Computed values

At the rev-vdW-DF2 level, cyclo[C(CHCH)CCCHCHCH](ads) + O(ads) → cyclo[C(CHC)CCCHCHCH](ads) + OH(ads) on Mo(321) (remark: this method missed its lab check) shows an activation barrier from the separately adsorbed reactants of 1.07 eV.
At the r2SCAN+rVV10//rev-vdW-DF2 level, the reaction Ru(chd)(CO)3* + O* → Ru(chd)(CO)2* + CO2* on Ru(0001) precovered with 7.5 O per nm² (1.59 nm² cell, chd: 1,3-cyclohexadiene) (remark: the same calculation in rev-vdW-DF2 missed its lab check on clean surfaces' barriers; the barrier may be too low, as DFT didn't follow the whole path; DFT didn't follow the whole path) shows an activation barrier from the separately adsorbed reactants of 2.18 eV.
At the rev-vdW-DF2 level, the reaction Rh(EtCp)(CO)2* + O* → Rh(EtCp)(CO)* + CO2* on Rh(111) (remark: this method missed its lab check) shows an activation barrier from the separately adsorbed reactants of 1.30 eV.